DFT results

Calculations on CaMgW2O8 (space group I-4) with WC (remark: doubtful: it includes the strain energy of another functional's geometry) yield an energy of mixing from CaWO4 and MgWO4 in the I41/a structure of 15.25 meV/atom.